Simulation summary

[RPBE ΔSCF on r2SCAN+rVV10 geometries] adsorbate-free Cu (111) facet, O atom (in C10H14CuO4; bonded to C and Cu; one of 2 alike) of the adsorbed product of the step Cu(acac)2 → Cu(acac)* + acac*, surface coverage 1.14 nm⁻² (remark: not checked against measurements; the product may have lower forms): work-function-corrected O 1s binding energy shift vs. O with 2 bonded H neighbours in H2O vapour (Φ of the adsorbate-free surface added) = -4.41 eV
[LAK ΔSCF on r2SCAN geometries] amorphous In-Ga-Zn oxide (In:Ga:Zn = 3:2:1), O atom (of a hydroxyl; neighbours Ga at 1.96 Å (which has 5 O), In at 2.21 Å (5 O), In at 2.46 Å (6 O); H at 0.974 Å; 0.97 Å from the defect) at an O vacancy holding two H (charge +2; as one H on metal and a hydroxyl; the missing O was bonded to 2 In and 2 Ga; nearest metals Ga at 1.7 Å, In at 2.3 Å, In at 2.4 Å, Ga at 2.6 Å and In at 3.5 Å) (remark: a learned potential made the glass; without the cell's charged background, about 0.2 eV higher per unit of positive charge): O 1s binding energy relative to the average for oxygen in the defect-free film = 1.66 eV
[HSE06 ΔSCF on r2SCAN geometries] amorphous oxide of Ga and Zn in the atomic ratio 1:5, O atom (of a hydroxyl; neighbours Ga at 1.91 Å (which has 4 O), Zn at 2.08 Å (4 O), Zn at 2.18 Å (5 O); H at 0.971 Å; 0.97 Å from the defect) at interstitial H (charge -1; as a hydroxyl; nearest metals Ga at 2.4 Å, Zn at 2.6 Å, Zn at 2.7 Å, Zn at 2.8 Å and Zn at 2.8 Å) (remark: a learned potential made the glass; metals trap two of the electrons, and in HSE06 such forms are almost never as stable as charge +1; includes a lasting rearrangement of the glass; without the cell's charged background, about 0.2 eV higher per unit of positive charge): O 1s binding energy relative to the average for oxygen in the defect-free film = 1.86 eV
[PBEsol ΔSCF on HSE06 geometries] non-crystalline HfO2 layer over a non-crystalline InGaZnO4 underlayer, O atom (bonded to 1 H at 0.97 Å, 1 Ga at 1.81 Å and 1 Zn at 2.05 Å; bonded to the added H; 5.9 Å into the amorphous InGaZnO4 from the interface) at an O vacancy with added 2 H (charge +4; 5.5 Å into the amorphous InGaZnO4 from the interface) in a stack (remark: atoms' shifts narrowly missed their lab check; one small model of the interface; includes a wider rearrangement of the stack; atoms move off their sites; the passivant doesn't stay bonded at the defect): O 1s core-level shift with respect to the mean binding energy in the interior of a-InGaZnO4 without the defect = 1.65 eV, initial-state O 1s CLS vs. the mean line of the defect-free a-InGaZnO4 interior = 0.89 eV, core-hole relaxation contribution to the O 1s chemical shift vs. the defect-free a-InGaZnO4 interior average = 0.76 eV
[r2SCAN ΔSCF on HSE06 geometries] orthorhombic Hf0.5Zr0.5O2(100) on amorphous SiO2, O atom (bonded to 1 Si at 1.58 Å and 1 Hf at 2.07 Å with an angle of 97°; 4.7 Å from the defect's centre; 0.5 Å into the amorphous SiO2 from the interface) at an O vacancy (charge 0; 3.0 Å into the orthorhombic Hf0.5Zr0.5O2 from the interface) in a stack (remark: atoms' shifts narrowly missed their lab check; one small model of the interface; the alloy is an ordered stand-in; includes this model's interface dipole): O 1s core-level binding-energy shift relative to the mean line inside the defect-free orthorhombic Hf0.5Zr0.5O2 = -0.13 eV
[HSE06 ΔSCF] non-crystalline Al2O3 layer over a non-crystalline InGaZnO4 underlayer, O atom (bonded to 1 H at 0.97 Å, 1 Zn at 2.04 Å and 2 In at 2.27 to 2.36 Å; bonded to the added H; 7.0 Å into the amorphous InGaZnO4 from the interface) at an O vacancy with added 2 H (charge +4; 6.3 Å into the amorphous InGaZnO4 from the interface) in a stack (remark: atoms' shifts narrowly missed their lab check; one small model of the interface; includes a wider rearrangement of the stack; an unsure alignment; the passivant doesn't stay bonded at the defect): O 1s core-level shift with respect to the mean binding energy in the interior of a-InGaZnO4 without the defect = 2.13 eV
[PBEsol ΔSCF on r2SCAN+rVV10 geometries] hydroxylated h-La2O3(0001) with 10.0 OH nm⁻², surface O atom (bonded to H and La, and to Al of the adsorbate; donating an H bond to O; 0.4 Å above the adsorbate-free surface's top heavy atom) beside the adsorbed product of the step O-H* + O-AlEt2* → (O)2AlEt* + C2H6 (earlier: AlEt3 monomer binds at O-H and loses Et as C2H6), surface coverage 0.83 nm⁻² (remark: its lab check passed, but had no case like this; one of several forms of this termination; the surface is metastable, as it has a lower form; the substrate's O line converged slowly; the product may have lower forms; a little less sure, as it converged slowly): O 1s core-level shift with respect to the substrate line = 2.34 eV
[HSE06 ΔSCF on r2SCAN geometries] amorphous oxide of Ga and Zn in the atomic ratio 1:2, O atom (neighbours Zn at 1.85 Å (which has 3 O), Ga at 1.87 Å (4 O), Ga at 1.91 Å (4 O); 1.99 Å from the defect) at an O vacancy (charge +2; the missing O was bonded to 1 Ga and 2 Zn; nearest metals Zn at 1.8 Å, Ga at 1.9 Å, Zn at 2.2 Å, Ga at 3.1 Å and Zn at 3.4 Å) (remark: not checked against measurements; a learned potential made the glass; includes a lasting rearrangement of the glass; without the cell's charged background, about 0.2 eV higher per unit of positive charge): O 1s binding energy relative to the average for oxygen in the defect-free film = 0.63 eV
[LAK ΔSCF on r2SCAN geometries] amorphous In-Ga-Zn-O (In:Ga:Zn = 2:3:1), O atom (neighbours Ga at 1.86 Å (which has 4 O), In at 2.04 Å (5 O), In at 2.31 Å (5 O); 1.98 Å from the defect) at an O vacancy (charge +2; the missing O was bonded to 1 In and 2 Ga; nearest metals Ga at 2.2 Å, In at 2.2 Å, Ga at 2.8 Å, Zn at 3.0 Å and In at 3.1 Å) (remark: not checked against measurements; a learned potential made the glass; without the cell's charged background, about 0.2 eV higher per unit of positive charge): O 1s binding energy relative to the average for oxygen in the defect-free film = 0.29 eV
[HSE06 ΔSCF] non-crystalline Al2O3 layer over a non-crystalline InGaZn4O7 underlayer, added O atom (bonded to 2 Al at 1.80 to 1.86 Å and 1 Ga at 2.02 Å; 0.6 Å into the amorphous Al2O3 from the interface) at interstitial O (charge -2; 0.6 Å into the amorphous Al2O3 from the interface) in a stack (remark: atoms' shifts narrowly missed their lab check; one small model of the interface; includes a wider rearrangement of the stack): O 1s core-level shift with respect to the mean binding energy in the interior of a-Al2O3 without the defect = -1.65 eV
[LAK ΔSCF on r2SCAN geometries] amorphous In-Ga-Zn-O (In:Ga:Zn = 1:3:6), O atom (neighbours Ga at 1.92 Å (which has 5 O), Zn at 1.97 Å (5 O), Zn at 1.98 Å (4 O), Zn at 2.08 Å (4 O)), defect-free, melt-quenched sample 5 (remark: not checked against measurements; a learned potential made the glass): O 1s binding energy relative to the average for oxygen in the defect-free film = -0.12 eV
[HSE06 ΔSCF on r2SCAN geometries] amorphous In-Ga oxide (In:Ga = 3:1), O atom (of a hydroxyl; neighbours Ga at 1.97 Å (which has 5 O), In at 2.13 Å (4 O), In at 2.60 Å (6 O); H at 0.988 Å; 0.99 Å from the defect) at interstitial H (charge +1; as a hydroxyl; nearest metals Ga at 2.5 Å, In at 2.6 Å, In at 2.9 Å, In at 3.0 Å and In at 3.1 Å) (remark: a learned potential made the glass; without the cell's charged background, about 0.2 eV higher per unit of positive charge): O 1s binding energy relative to the average for oxygen in the defect-free film = 2.02 eV
[r2SCAN ΔSCF on HSE06 geometries] monoclinic HfO2(001)/amorphous SiO2 stack, O atom (bonded to 3 Hf at 2.05 to 2.14 Å; 0.4 Å from the defect's centre; 3.2 Å into the monoclinic HfO2 from the interface) at an O vacancy (charge +2; 3.5 Å into the monoclinic HfO2 from the interface) in a stack (remark: atoms' shifts narrowly missed their lab check; one small model of the interface; atoms move off their sites; the defect has rebonded away from its first site): O 1s BE shift vs. the mean BE inside defect-free m-HfO2 = 0.71 eV
[HSE06 ΔSCF on r2SCAN geometries] amorphous oxide of Ga and Zn in the atomic ratio 1:1, O atom (of a hydroxyl; neighbours Zn at 1.88 Å (which has 4 O), Zn at 1.98 Å (4 O); H at 0.986 Å; 0.99 Å from the defect) at interstitial H (charge -1; as a hydroxyl; nearest metals Zn at 2.2 Å, Zn at 2.4 Å, Ga at 2.5 Å, Ga at 3.0 Å and Ga at 3.0 Å) (remark: a learned potential made the glass; metals trap two of the electrons; includes a lasting rearrangement of the glass; without the cell's charged background, about 0.2 eV higher per unit of positive charge): O 1s binding energy relative to the average for oxygen in the defect-free film = 0.37 eV
[HSE06 ΔSCF] Al2O3 layer on the (0001) surface of GaN, O atom (bonded to 2 Al at 1.94 to 1.96 Å and 2 Ga at 2.01 to 2.07 Å; 4.4 Å from the defect's centre; 0.8 Å into the amorphous Al2O3 from the interface at the Ga face (0001) of GaN) at an N vacancy with added 2 F (charge +1; 1.1 Å into the GaN from the interface at the Ga face (0001) of GaN) in a stack (remark: atoms' shifts narrowly missed their lab check; one small model of the interface; the glass has partly ordered; includes a wider rearrangement of the stack): O 1s BE shift vs. the same atom without the defect = 0.51 eV
[HSE06 ΔSCF on r2SCAN geometries] amorphous In-Ga-Zn-O (In:Ga:Zn = 5:1:6), O atom (neighbours In at 2.16 Å (which has 5 O), In at 2.16 Å (5 O), In at 2.26 Å (5 O), In at 2.27 Å (6 O); 2.71 Å from the defect) at an O vacancy (charge +2; the missing O was bonded to 3 In; nearest metals In at 2.1 Å, In at 2.3 Å, In at 2.4 Å, In at 3.0 Å and In at 3.2 Å) (remark: not checked against measurements; a learned potential made the glass; without the cell's charged background, about 0.2 eV higher per unit of positive charge): O 1s binding energy relative to the average for oxygen in the defect-free film = 0.34 eV
[PBEsol ΔSCF on r2SCAN+rVV10 geometries] SiO2(101) (α-cristobalite, single SiOH: 4.9 nm⁻²), O atom (in C9H21O3Ti; bonded to C and Ti; one of 3 alike) of the adsorbed product of the step O-SiMe3* + Ti(OiPr)4 → O-Ti(OiPr)3* + SiMe3(OiPr) (earlier: SiMe3(NMe2) binds at O-H and loses NMe2 as HNMe2), surface coverage 0.61 nm⁻² (remark: not checked against measurements; the product may have lower forms): core-level O 1s binding-energy shift relative to O bonded to C and Ti in gaseous Ti(OiPr)4 = 0.75 eV
[LAK ΔSCF on r2SCAN geometries] a-HfO2/a-SiO2 MIM structure (TiN(001) electrodes, added O dose of 1.7 × 10¹⁴ atoms/cm²), added O atom (bonded to 5 Ti at 2.08 to 2.24 Å; in the electrode's outer plane against the amorphous HfO2) at O on N's site (in the electrode's outer plane against the amorphous HfO2) in a stack (remark: atoms' shifts narrowly missed their lab check; one small model of the interface; the stack has a lower, rebuilt form; the shift's zero is unsure by a few tenths of an eV): shift in the oxygen 1s core-electron binding energy from its mean between 3 and 5.5 Å from the metal in defect-free amorphous HfO2 = -0.63 eV
[PBEsol ΔSCF on HSE06 geometries] HfO2 on Si(001), O atom (bonded to 3 Hf at 2.02 to 2.07 Å; 3.2 Å from the defect's centre; 3.6 Å into the amorphous HfO2 from the interface) at a Si dangling bond (backed by two Si and one O) with added NH2 (charge 0; 0.4 Å into the amorphous HfO2 from the interface) in a stack (remark: atoms' shifts narrowly missed their lab check; one small model of the interface): O 1s core-level shift with respect to the mean binding energy in the interior of a-HfO2 without the defect = -0.41 eV, initial-state O 1s CLS vs. the mean line of the defect-free a-HfO2 interior = -0.43 eV, core-hole relaxation contribution to the O 1s chemical shift vs. the defect-free a-HfO2 interior average = 0.02 eV
[HSE06 ΔSCF] atomistic model 2 of the all-amorphous SiO2-on-InGaZnO4 stack, O atom (bonded to 1 H at 0.97 Å, 1 Ga at 1.98 Å, 1 Zn at 2.22 Å and 1 In at 2.24 Å; bonded to the added H; 3.1 Å into the amorphous InGaZnO4 from the interface) at Mg on Ga's site with added H (charge 0; 3.3 Å into the amorphous InGaZnO4 from the interface) in a stack (remark: atoms' shifts narrowly missed their lab check; one small model of the interface): O 1s BE shift vs. the same atom without the defect = 2.10 eV
[HSE06 ΔSCF on r2SCAN geometries] HfZrO4 (Pc), Al_Hf-Y_Hf, polar orthorhombic phase, Hf and Zr in alternate (001) planes, charge -2, atom: O with 1 Al at 2.00 Å, 2 Zr at 2.08 to 2.22 Å and 1 Y at 2.45 Å, 2.0 Å from the defect (remark: such values missed their lab check): O 1s core-level shift relative to the same site in the perfect crystal = -0.75 eV, O 1s core-level binding energy shift relative to the average over O sites in the perfect crystal = -0.50 eV
[HSE06 ΔSCF on r2SCAN+rVV10 geometries] clean (111) surface of Cu2O, O atom (in C2F3O2; bonded to C; accepting an H bond from O) of reacted CF3COOH (split into C2F3O2 (on Cu) and H (on O)), surface coverage 0.81 nm⁻² (remark: not checked against measurements; another termination may be more stable; the surface is metastable, as it has a lower form; includes a rearrangement of the slab; other products may be lower; less sure, as electrons probably drifted into a level that the hole pulls down): O 1s binding energy shift relative to O bonded to C in gas-phase CF3COOH = -2.44 eV
[r2SCAN ΔSCF] monoclinic HfO2, Mg_Hf-S_O, charge 0, on the O site with 3 Hf at 2.04 to 2.14 Å, atom: O with 1 S at 1.70 Å, 1 Mg at 2.10 Å and 2 Hf at 2.20 to 2.45 Å, 1.7 Å from the defect (remark: such values missed their lab check): O 1s core-level shift relative to the same site in the perfect crystal = 1.69 eV, O 1s core-level binding energy shift relative to the average over O sites in the perfect crystal = 1.45 eV, O 1s initial-state CLS vs. the equivalent site in defect-free bulk = 1.81 eV, final-state relaxation contribution to the O 1s BE shift from the perfect-lattice value at the same site = -0.12 eV
[HSE06 ΔSCF on r2SCAN+rVV10 geometries] hydroxylated wz-ZnO(0001) (5.6 μ-OH nm⁻²), O atom (bonded to C; 3.7 Å above the adsorbate-free surface's top heavy atom; one of 3 alike) of intact adsorbed Mo(CO)6, surface coverage 0.92 nm⁻² (remark: not checked against measurements; the slab has an unscreened polarization field; a bond of the surface opens): ΔE_B(O 1s) vs. O bonded to C in gas-phase molybdenum hexacarbonyl = -3.49 eV
[r2SCAN ΔSCF on HSE06+D3(BJ) geometries] a-SiO2-coated MoS2 monolayer, O atom (bonded to 2 Si at 1.62 Å with an angle of 129°; 5.3 Å from the defect's centre; 6.3 Å into the amorphous SiO2 from the interface) at an O vacancy (charge 0; 2.7 Å into the amorphous SiO2 from the interface) in a stack (remark: atoms' shifts narrowly missed their lab check; one small model of the interface): O 1s BE shift vs. the same atom without the defect = 0.01 eV
[r2SCAN ΔSCF] amorphous oxide of Ga and Zn in the atomic ratio 2:1, O atom (neighbours Ga at 1.81 Å (which has 4 O), Ga at 1.86 Å (4 O), Zn at 1.91 Å (4 O)), defect-free, melt-quenched sample 7 (remark: not checked against measurements; a learned potential made the glass): O 1s binding energy relative to the average for oxygen in the defect-free film = 0.68 eV
[r2SCAN ΔSCF] amorphous oxide of In and Ga in the atomic ratio 1:2, O atom (of those within 4 Å) whose 1s level changes most at an O vacancy holding one H (charge -1; with two electrons trapped on metals) (remark: not checked against measurements; a learned potential made the glass; without the cell's charged background, about 0.2 eV higher per unit of positive charge; some sites may ionize in a larger cell; some sites aren't minima in HSE06; some sites include a lasting rearrangement of the glass; most sites are probably less stable than at charge +1): mean shift in O 1s core-electron binding energy (ΔCEBE) across 25 sites, measured from the oxygen average in the defect-free film = -0.24 eV, O 1s chemical shift with respect to the average O 1s binding energy in the defect-free film, lowest of 25 sites = -1.14 eV, E_b(O 1s, highest of 25 sites) − E_b(O 1s, defect-free film mean) = 0.67 eV, mean O 1s core-level binding-energy shift over the 5 sites bonded to 3 Ga (relative to the O mean in the defect-free film) = 0.27 eV, mean core-level binding-energy shift ΔE_B of O 1s (6 sites bonded to 2 In and 1 Ga, zero at the O average of the defect-free film) = -0.83 eV, mean core-level binding-energy shift ΔE_B of O 1s (3 sites bonded to 2 In and 2 Ga, zero at the O average of the defect-free film) = -0.22 eV
[r2SCAN ΔSCF] amorphous oxide of In and Zn in the atomic ratio 5:1, O atom (neighbours Zn at 1.90 Å (which has 4 O), In at 2.14 Å (5 O), In at 2.17 Å (6 O), In at 2.48 Å (7 O); 3.91 Å from the defect) at an O vacancy holding one H (charge -1; as H on metal; the missing O was bonded to 3 In; nearest metals In at 1.9 Å, In at 2.0 Å, In at 3.4 Å, In at 3.5 Å and Zn at 3.5 Å) (remark: not checked against measurements; a learned potential made the glass; it may ionize in a larger cell; metals trap two of the electrons, and in HSE06 such forms are almost never as stable as charge +1; without the cell's charged background, about 0.2 eV higher per unit of positive charge): O 1s binding energy relative to the average for oxygen in the defect-free film = -0.83 eV
[r2SCAN ΔSCF] amorphous InGaZnO4, O atom (neighbours Ga at 1.85 Å (which has 4 O), Zn at 1.99 Å (4 O), Zn at 2.00 Å (4 O), In at 2.44 Å (5 O); 1.94 Å from the defect) at an O vacancy (charge +2; the missing O was bonded to 1 In and 2 Zn; nearest metals Zn at 2.0 Å, In at 2.2 Å, Zn at 2.4 Å, Ga at 2.7 Å and Ga at 2.7 Å) (remark: not checked against measurements; a learned potential made the glass; without the cell's charged background, about 0.2 eV higher per unit of positive charge): O 1s binding energy relative to the average for oxygen in the defect-free film = 0.60 eV
[HSE06 ΔSCF] non-crystalline La2O3 layer over a non-crystalline HfO2 underlayer, O atom (bonded to 5 La at 2.37 to 2.90 Å; 6.0 Å from the defect's centre; 5.0 Å into the amorphous La2O3 from the other interface) at an O vacancy (charge 0; 3.5 Å into the amorphous La2O3 from the interface) in a stack (remark: atoms' shifts narrowly missed their lab check; one small model of the interface; includes a wider rearrangement of the stack; atoms move off their sites; the atoms were relaxed in a higher electronic state): O 1s BE shift vs. the same atom without the defect = 0.10 eV
[r2SCAN ΔSCF] amorphous oxide of In and Zn in the atomic ratio 1:3, O atom (neighbours Zn at 1.87 Å (which has 4 O), Zn at 1.88 Å (4 O), Zn at 1.93 Å (4 O); 2.94 Å from the defect) at an O vacancy (charge 0; the missing O was bonded to 2 In and 1 Zn; nearest metals In at 2.0 Å, In at 2.1 Å, Zn at 2.6 Å, Zn at 2.8 Å and Zn at 3.4 Å) (remark: not checked against measurements; a learned potential made the glass; it may ionize in a larger cell): O 1s binding energy relative to the average for oxygen in the defect-free film = -0.42 eV
[HSE06 ΔSCF] HfO2/SiO2 on strained Si0.75Ge0.25(001) with the in-plane lattice constant of Si, O atom (bonded to 2 Si at 1.60 to 1.62 Å with an angle of 163°; 3.5 Å from the defect's centre; 2.6 Å into the amorphous SiO2 from the Si0.75Ge0.25/SiO2 interface at the channel's lower face) at a Si dangling bond (backed by two Ge and one Si) with P in place of the Si (charge 0; 0.5 Å into the Si0.75Ge0.25 from the Si0.75Ge0.25/SiO2 interface at the channel's lower face) in a stack (remark: atoms' shifts narrowly missed their lab check; one small model of the interface; the alloy is an ordered stand-in): O 1s CLS vs. the average BE in the interior of the defect-free a-SiO2 layer atop the channel = 0.00 eV